[GGA-PBEsol] ZrNbSi (space group I4/mmm), (112) surface plane: surface energy = 2.18 J/m2
[r2SCAN meta-GGA] Ba3ZnAl4 (space group Pmmn), (120) surface: surface energy = 0.63 J/m2
[r2SCAN meta-GGA] Ca2Ni3Si5 (space group Ibam), (021) surface plane, ISPIN = 1: surface energy = 1.32 J/m2
[r2SCAN+rVV10] CdGaPS (space group R3m), (01-15) surface (remark: may be polar): surface energy = 0.98 J/m2